Calculated properties

We ran RPBE on a (111)-oriented surface of Cu [Fm-3m] (8.4 Å film) and found that its electronic DOS in a window of about ±0.2 eV centered on the Fermi energy is 0.340 states/eV per atom.